First-principles data

* Cr₄SnSe₈ in R3̄m, no. 166, neutral vacancy on the Se sublattice (site 2 of 2), supercell of 26 atoms: HSE net spin moment of the cell 22.45 μB, largest spin moment on one atom 3.163 μB
* YSi2 in P6/mmm, Ge substituting for Si, 1 in 16: GGA-PBEsol substitution energy 0.18 eV
* YScPd in Pnma, (001) surface, 16.6 Å film: HSE density of states within about 0.2 eV of the Fermi level 0.915 states/eV per atom
* BaSn₂F₅I in Pmma, no. 51, neutral vacancy on the F sublattice (site 2 of 3), supercell of 36 atoms: r²SCAN net spin moment of the cell 1 μB, largest spin moment on one atom 0.054 μB
* Zr3Pt2Se10 in C2/m: HSE06+D3 density 6.546 g/cm³, mean distance to the nearest neighbour 2.584 Å, lattice constant a 14.21 Å, lattice constant b 3.734 Å, lattice constant c 13.89 Å, β of the conventional cell 90.23 °
* Mg₃Y₂Cu in R3̄m, no. 166, substitutional Ca on the Y site, sublattice concentration 1/8: r²SCAN lattice constant a 5.876 Å, lattice constant c 14.14 Å, mean distance from the doped site to its 16 nearest neighbours 3.514 Å, change in volume per atom 1.009 %
* Zr4Nb4Ni in I4/mmm: PET-OMat-S (machine-learned potential) bulk modulus 117 GPa
* SnSb2Te4 in R-3m, Hf substituting for Sn, 1 in 4: vdW-DF3-opt1 (remark: doubtful: it includes the strain energy of another functional's geometry) substitution energy -0.13 eV
* (112̄0)-oriented TiS surface in P6₃/mmc, no. 194, 14.4 Å thick: r²SCAN work function 3.76 eV
* Ag₂ZnGeS₄ in Pmn2₁, no. 31: r²SCAN+SOC hole mass (harmonic mean over directions) 0.595 m_e
* LaHfAu₂Ga₂ in P6̄m2, no. 187: r²SCAN volume 20.9 Å³/atom
* La₃FeC₃ in Cmcm, no. 63: GGA-PBEsol formation energy -0.11 eV/atom